## Ba5Hf4O13 (I4/mmm), +2% uniaxial strain along [001], other dimensions held
GGA-PBEsol results
mean electron mass: 0.49 electron masses

## 4Hb-tantalum disulfide, +1% biaxial strain parallel to (0001)
vdW-DF3-opt1 results
density of states within about 0.4 eV of the Fermi level: 0.537 states/eV per atom
energy relative to the unstrained cell: 2.733 meV/atom
mean in-plane stress, positive in tension: 2.385 GPa

## SnZn2SeS2 (C2/m, #12), cell parameters taken from SnNi2SeS2
r2SCAN+rVV10 results
density of states within about 0.4 eV of the Fermi level: 0.131 states/eV per atom

## In2Al3AsP4 (R3m, #160)
r²SCAN results
bulk modulus: 78 GPa